First-principles data

| compound | space group | case | functional | result |
|---|---|---|---|---|
| BiSnK₂ | Pbcm | (100) surface, terminated by K over Bi | r2SCAN+rVV10 | outer atoms move out from slab middle (K) -0.22 Å |
| CuSe2 | Pnnm | (010) surface, ending in Se over Cu | r2SCAN | outer atoms move out from slab middle (Se) 0.05 Å |